Simulation summary

indium arsenide (F-43m), cleavage on the (111) plane, fracture surfaces ending in In and As layers respectively, originally 2.65 Å apart; r²SCAN; cohesive stress at a rigid separation of 1.4 Å: 8.98 GPa; cohesive stress at a rigid separation of 1.9 Å: 4.85 GPa; cohesive stress at a rigid separation of 2.6 Å: 1.74 GPa; cohesive stress at a rigid separation of 3.6 Å: 0.33 GPa